First-principles data

At the RPBE//rev-vdW-DF2 level, the reaction Rh(EtCp)(chd)* → Rh(cyclo[C(CHCH3)CHCHCHCH])(chd)* + H* on Rh(211) precovered with 7.9 O per nm² (1.78 nm² cell, chd: 1,3-cyclohexadiene) (remark: the layer rearranges into a higher form than its reference, and a lower one may exist; an adsorbate's ring lies on the surface, and has nearly left its metal; the reactant is unbound in this method, so this means little) shows a forward barrier E_a,fwd, referenced to the adsorbed reactant of 0.95 eV.
At the rev-vdW-DF2//r2SCAN+rVV10 level, the reaction O-H* + Ti(OEt)4 → O-Ti(OEt)3* + EtOH (first ligand exchange) on (101) surface of α-cristobalite SiO₂ with 4.9 Q³ silanols per nm² (1.63 nm² cell) (remark: r2SCAN+rVV10 missed its lab check on barriers) shows an energy barrier relative to the adsorbed reactants of 0.30 eV, an E(TS) − E(separated reactants) of -1.06 eV, a reverse barrier height measured from the adsorbed product state of 0.44 eV and an effective barrier with desorption included (largest climb from any state to a later one along the reaction path) of 0.70 eV.
At the r2SCAN meta-GGA level, an In atom (bonded to 6 O; 3.24 Å from the defect) at an O vacancy holding one H (charge +1; as H on metal; the missing O was bonded to 1 In and 2 Zn; nearest metals Zn at 1.8 Å, Zn at 1.9 Å, In at 2.0 Å, In at 3.2 Å and In at 3.7 Å) in amorphous oxide of In and Zn in the atomic ratio 5:1 (remark: not checked against measurements; a learned potential made the glass; without the cell's charged background, about 0.2 eV higher per unit of positive charge; with the core hole its sign may differ) shows an initial-state In 1s core-level shift (CLS) from the mean In binding energy in the defect-free film of -0.21 eV and an In 1s BE shift (initial state only, same atom, defective minus pristine) of -0.39 eV.
According to r2SCAN-D4/SMD//B3LYP-D4, the wet-etch step in which aqueous HF₂⁻ cleaves the SiC or SiCO model cluster SiF₃-C(SiH₃)₃ at the Si-C bond (3 further explicit waters, etchant at 1 mol/L, associative path) (remark: this method missed its lab check; the change with temperature is unreliable; rough, as its top isn't a saddle) has a log10(k_Eyring/s⁻¹) per bond at 80 °C with 1 mol/L etchant of 1.6.